Simulation summary

amorphous Si56Ca27B11Al6 oxynitride with 46% N by r²SCAN+rVV10 (remark: a learned potential made the glass) -> average bond distance 1.959 Å, formation energy -2.175 eV/atom
Si0.59Mg0.27B0.14OxNy glass (N/(N+O) = 0.54) by r²SCAN+rVV10 (remark: a learned potential made the glass) -> average bond distance 1.796 Å, formation energy -1.868 eV/atom